Formula; Space group; System; Theory; Remark; Result
Ta; -; (001) film, thickness of about 10 Å, with substitution of the outermost Ta by Ti; DFT-PBEsol; -; work function 3.34 eV
orthorhombic BaCaZnN2; Cmcm; -; MACE-MPA-0 (machine-learned potential); -; atomic volume 20.0 A^3/atom
CsK; Pm-3m; -; SCAN; -; atomic volume 96.7 A^3/atom
anti-CdCl2-type Y2C(11-20) slab; -; 5.4 Å thick film; PET-OMAD-S (machine-learned potential); -; surface energy 1.23 J/m2
monoclinic BiVS2Se2; Pm; sheet, 2L; DFT (LDA); -; work function 5.73 eV
tetragonal TaMoN; P4/nmm; oxygen at the nitrogen position (O(N)), 1 out of 8; DFT-PBEsol; -; substitution energy E_sub -0.65 eV
GaAl4As5; Imm2; -; DFT-PBEsol; doubtful: it includes the strain energy of another functional's geometry; ΔHf -0.40 eV per atom
tetragonal NiCuAl2; P4/mmm; -; DFT-r2SCAN; -; DOS within ~0.4 eV of EF 0.229 states/eV per atom